transition-state theory on r²SCAN+rVV10 run on bare copper(111), RuO4 adsorbed on a full inhibitor layer of ethanethiol (bound by EtSH → C2H5S* + ½ H2; 6.1 per nm²), 1.48 nm² cell (remark: not checked against measurements; each molecule is taken to wait as the bound ion; the adsorbed precursor is ionized, so this holds only at about one per cell; with estimated vibrations) finished: Arrhenius E_a for molecular desorption at 250 °C = 0.95 eV, log₁₀ of the Arrhenius prefactor for desorption of the intact molecule, in s⁻¹, at 250 °C = 15.4, log10(k_des/s⁻¹) for molecular desorption at 150 °C = 4.0, log10(k_des/s⁻¹) for molecular desorption at 250 °C = 6.2, log10(k_des/s⁻¹) for molecular desorption at 350 °C = 7.7
transition-state theory on HSE06-D3(BJ)//r²SCAN+rVV10 run on a-SiO2 with a surface OH coverage of 4.1 per nm², bis(cyclopentadienyl)cobalt adsorbed, 1.45 nm² cell (remark: not checked against measurements; one patch of a glass that a learned potential made; the slab has a lower form) finished: Arrhenius E_a for molecular desorption at 250 °C = 0.86 eV, log10(k_des/s⁻¹) for molecular desorption at 150 °C = 6.8, log10(k_des/s⁻¹) for molecular desorption at 250 °C = 8.8, log10(k_des/s⁻¹) for molecular desorption at 350 °C = 10.1, log10(k_des/s⁻¹) for molecular desorption at 450 °C = 11.0
transition-state theory on HSE06-D3(BJ)//r²SCAN+rVV10 run on amorphous Si3N4 surface with 4.3 NH2 nm⁻² and 4.3 NH nm⁻², dicarbonyl(methylcyclopentadienyl)(nitrosyl)molybdenum adsorbed on a full inhibitor layer of acetic acid (bound by AcOH + NH2* → C2H3O2* + NH3; 4.3 per nm²), less one molecule per cell,, 1.16 nm² cell (remark: not checked against measurements; one patch of a glass that a learned potential made; the slab has a lower form; with estimated vibrations) finished: Arrhenius E_a for molecular desorption at 250 °C = 0.78 eV, log10(k_des/s⁻¹) for molecular desorption at 150 °C = 8.6, log10(k_des/s⁻¹) for molecular desorption at 250 °C = 10.4, log10(k_des/s⁻¹) for molecular desorption at 350 °C = 11.6
transition-state theory on HSE06-D3(BJ)//r²SCAN+rVV10 run on a-Al2O3 with a surface OH coverage of 7.2 per nm², H2 adsorbed on a full inhibitor layer of methanethiol (bound by MeSH + OH* → CH3S* + H2O; 4.5 per nm²), 1.11 nm² cell (remark: r2SCAN+rVV10 missed its lab check on layers' densities and losses; one patch of a glass that a learned potential made; the slab has a lower form) finished: Arrhenius E_a for molecular desorption at 250 °C = 0.03 eV, log10(k_des/s⁻¹) for molecular desorption at 150 °C = 12.5, log10(k_des/s⁻¹) for molecular desorption at 250 °C = 12.6, log10(k_des/s⁻¹) for molecular desorption at 350 °C = 12.6, log10(k_des/s⁻¹) for molecular desorption at 450 °C = 12.6
transition-state theory on HSE06-D3(BJ)//r²SCAN+rVV10 run on a-Ta2O5 with a surface OH coverage of 4.7 per nm², bis(tert-butylimido)bis(dimethylamido)molybdenum adsorbed, 1.27 nm² cell (remark: not checked against measurements; a lower, reacted state exists; crowded by its periodic images; one patch of a glass that a learned potential made; the slab has a lower form) finished: Arrhenius E_a for molecular desorption at 250 °C = 1.92 eV, log10(k_des/s⁻¹) for molecular desorption at 150 °C = -1.0, log10(k_des/s⁻¹) for molecular desorption at 250 °C = 3.3, log10(k_des/s⁻¹) for molecular desorption at 350 °C = 6.3, log10(k_des/s⁻¹) for molecular desorption at 450 °C = 8.4
transition-state theory on r²SCAN+rVV10 run on bare W(110), methoxo(methyl)bis(methylcyclopentadienyl)hafnium adsorbed on a full inhibitor layer of bis(dimethylamino)dimethylsilane (bound by SiMe2(NMe2)2 → SiC4H12N* + C2H6N*; 1.3 per nm²), less one molecule per cell,, 1.48 nm² cell (remark: not checked against measurements; with estimated vibrations) finished: Arrhenius E_a for molecular desorption at 250 °C = 2.13 eV, log₁₀ of the Arrhenius prefactor for desorption of the intact molecule, in s⁻¹, at 250 °C = 22.1, log10(k_des/s⁻¹) for molecular desorption at 150 °C = -3.2, log10(k_des/s⁻¹) for molecular desorption at 250 °C = 1.6, log10(k_des/s⁻¹) for molecular desorption at 350 °C = 4.9
transition-state theory on r²SCAN+rVV10 run on clean (001) surface of C54-type TiSi2, MoOCl4 adsorbed, 1.57 nm² cell (remark: not checked against measurements; a lower, reacted state exists; the slab has a lower form) finished: Arrhenius E_a for molecular desorption at 250 °C = 6.78 eV, log₁₀ of the Arrhenius prefactor for desorption of the intact molecule, in s⁻¹, at 250 °C = 18.6, log10(k_des/s⁻¹) for molecular desorption at 150 °C = -62.1, log10(k_des/s⁻¹) for molecular desorption at 250 °C = -46.6, log10(k_des/s⁻¹) for molecular desorption at 350 °C = -36.2, log10(k_des/s⁻¹) for molecular desorption at 450 °C = -28.6
transition-state theory on rev-vdW-DF2//r²SCAN+rVV10 run on bare Ru(0001), tricarbonyl(trimethylenemethane)ruthenium adsorbed on a full inhibitor layer of N,N-dimethylaniline (bound by PhNMe2 → C8H10N* + ½ H2; 1.9 per nm²), less one molecule per cell,, 1.57 nm² cell (remark: not checked against measurements; with estimated vibrations) finished: Arrhenius E_a for molecular desorption at 250 °C = 0.75 eV, log10(k_des/s⁻¹) for molecular desorption at 150 °C = 9.2, log10(k_des/s⁻¹) for molecular desorption at 250 °C = 10.9, log10(k_des/s⁻¹) for molecular desorption at 350 °C = 12.1
transition-state theory on r²SCAN+rVV10 run on bare cobalt(0001), tricarbonyl(trimethylenemethane)ruthenium adsorbed on a full inhibitor layer of aniline (bound by aniline → C6H6N* + ½ H2; 2.0 per nm²), 1.47 nm² cell (remark: not checked against measurements; it binds more strongly between the inhibitors; rates may be too high at low temperature; the inhibitors move aside, over an unknown barrier; with estimated vibrations) finished: Arrhenius E_a for molecular desorption at 250 °C = 0.57 eV, log₁₀ of the Arrhenius prefactor for desorption of the intact molecule, in s⁻¹, at 250 °C = 17.6, log10(k_des/s⁻¹) for molecular desorption at 150 °C = 10.7, log10(k_des/s⁻¹) for molecular desorption at 250 °C = 12.1, log10(k_des/s⁻¹) for molecular desorption at 350 °C = 12.9
transition-state theory on r²SCAN+rVV10 run on bare molybdenum(110), MoO2Br2 adsorbed on a full inhibitor layer of acetic acid (bound by AcOH → C2H3O* + O* + ½ H2; 3.9 per nm²), 1.54 nm² cell (remark: not checked against measurements; with estimated vibrations) finished: Arrhenius E_a for molecular desorption at 400 °C = 2.04 eV, log₁₀ of the Arrhenius prefactor for desorption of the intact molecule, in s⁻¹, at 400 °C = 18.2, log10(k_des/s⁻¹) for molecular desorption at 250 °C = -1.5, log10(k_des/s⁻¹) for molecular desorption at 400 °C = 2.9, log10(k_des/s⁻¹) for molecular desorption at 550 °C = 5.7
transition-state theory on optB88-vdW//r²SCAN+rVV10 run on a-MoO3 with 4.1 OH/nm² (Mo native oxide model), MoOCl4 adsorbed, 1.46 nm² cell (remark: not checked against measurements; one patch of a glass that a learned potential made) finished: Arrhenius E_a for molecular desorption at 250 °C = 0.87 eV, log10(k_des/s⁻¹) for molecular desorption at 150 °C = 6.7, log10(k_des/s⁻¹) for molecular desorption at 250 °C = 8.7, log10(k_des/s⁻¹) for molecular desorption at 350 °C = 10.0, log10(k_des/s⁻¹) for molecular desorption at 450 °C = 11.0
transition-state theory on r²SCAN+rVV10 run on bare TiN(100), WF6 adsorbed on a full inhibitor layer of acetylacetone (enol) (bound by Hacac → C5H7O2* + ½ H2; 3.4 per nm²), 1.78 nm² cell (remark: not checked against measurements; each molecule is taken to wait as the bound ion; its electronic state is in doubt; the adsorbed precursor is ionized, so this holds only at about one per cell; with estimated vibrations) finished: Arrhenius E_a for molecular desorption at 400 °C = 1.15 eV, log₁₀ of the Arrhenius prefactor for desorption of the intact molecule, in s⁻¹, at 400 °C = 15.5, log10(k_des/s⁻¹) for molecular desorption at 250 °C = 4.3, log10(k_des/s⁻¹) for molecular desorption at 400 °C = 6.8, log10(k_des/s⁻¹) for molecular desorption at 550 °C = 8.4
transition-state theory on HSE06-D3(BJ)//r²SCAN+rVV10 run on a-HfO2 with a surface OH coverage of 6.7 per nm², acetic acid adsorbed, 1.19 nm² cell (remark: not checked against measurements; one patch of a glass that a learned potential made) finished: Arrhenius E_a for molecular desorption at 250 °C = 1.24 eV, log10(k_des/s⁻¹) for molecular desorption at 150 °C = 2.8, log10(k_des/s⁻¹) for molecular desorption at 250 °C = 5.6, log10(k_des/s⁻¹) for molecular desorption at 350 °C = 7.5, log10(k_des/s⁻¹) for molecular desorption at 450 °C = 8.9
transition-state theory on HSE06-D3(BJ)//r²SCAN+rVV10 run on a-TiO2 with a surface OH coverage of 4.1 per nm², bis(ethylcyclopentadienyl)ruthenium adsorbed on a full inhibitor layer of acetic acid (bound by AcOH + OH* → C2H3O2* + H2O; 4.1 per nm²), 1.46 nm² cell (remark: not checked against measurements; one patch of a glass that a learned potential made; with estimated vibrations) finished: Arrhenius E_a for molecular desorption at 250 °C = 1.03 eV, log10(k_des/s⁻¹) for molecular desorption at 150 °C = 6.0, log10(k_des/s⁻¹) for molecular desorption at 250 °C = 8.4, log10(k_des/s⁻¹) for molecular desorption at 350 °C = 9.9
transition-state theory on r²SCAN+rVV10 run on m-ZrO2(-111) hydroxylated with 4.5 bridging OH nm⁻², bis(ethylbenzene)molybdenum adsorbed, 1.33 nm² cell (remark: not checked against measurements) finished: Arrhenius E_a for molecular desorption at 250 °C = 1.08 eV, log₁₀ of the Arrhenius prefactor for desorption of the intact molecule, in s⁻¹, at 250 °C = 18.6, log10(k_des/s⁻¹) for molecular desorption at 150 °C = 5.7, log10(k_des/s⁻¹) for molecular desorption at 250 °C = 8.2, log10(k_des/s⁻¹) for molecular desorption at 350 °C = 9.8, log10(k_des/s⁻¹) for molecular desorption at 450 °C = 11.0